Computed values

crystal; symmetry; system; method; computed E_g [eV]
YScAlN₃; P2/c, no. 13; 10 GPa; rSCAN; 0.64